DFT results

At the MACE-MPA-0 (machine-learned potential) level, Ca2SrHf2O7 (space group I4/mmm, No. 139) shows a volume of 14 Å³/atom.
At the HSE06 level, ordered In0.5Al0.5P (space group R3m, No. 160) shows a lattice constant a of 4.019 Å, a lattice constant c of 39.48 Å, a density of 3.676 g/cm³ and a mean distance to the nearest neighbour of 2.426 Å.
At the PBEsol level, Cu2Ta3 (space group P-3m1, No. 164) shows a calculated band gap of 0.0 eV.
According to PBEsol, BaAu2O2 (space group I41/amd) has a hole mass (harmonic mean over directions) of 0.358 m_e, a shear modulus (Hill average) of 9.46 GPa, a Young's modulus (Hill average) of 27.16 GPa, an elastic constant C11 of 90.02 GPa and an elastic constant C12 of 35.32 GPa.